DFT results

r²SCAN on r²SCAN+rVV10 geometries gives intact adsorbed N2H4 on Ru(0001) surface with a monolayer of hydrogen adsorbed at fcc hollow sites (adsorbed at an areal density of 0.99/nm²) a work function Φ of the adsorbate/substrate system of 4.44 eV. r²SCAN on r²SCAN+rVV10 geometries gives intact adsorbed CO on clean Mo(110) (adsorbed at an areal density of 0.89/nm²) a work function Φ of the adsorbate/substrate system of 4.72 eV. r²SCAN on r²SCAN+rVV10 geometries predicts that the adsorbed product of the step Pt(MeCp)Me3 → C9H15Pt* + H* (Pt(MeCp)Me3 dissociates at a C-H bond of the ring's methyl) on 0.25 ML O(fcc)/Ir(111)-(2×2) (adsorbed at an areal density of 0.98/nm²) (remark: the product may have lower forms) has a work function Φ of the adsorbate/substrate system of 4.17 eV.